α-cristobalite SiO2(101) with 4.9 single silanols per nm², band of the Hf-O stretch of OH bonded to Hf (one mode per cell) at the reacting site after the step O-Hf(NEtMe)(OH)2* + H2O → O-Hf(OH)3* + HNEtMe (earlier: Hf(NEtMe)4 binds at O-H and loses NEtMe as HNEtMe, then H2O replaces the grafted group's NEtMe with OH, releasing HNEtMe (twice)), 1.6 nm² cell | rev-vdW-DF2 (remark: the product may have lower forms) | mean length of the bonds involved in the stretch: 1.928 angstrom